Ga6Cu2AsP3Te4 (Fmm2)
functional: LDA
remark: doubtful: it includes the strain energy of another functional's geometry
formation energy: -0.22 eV per atom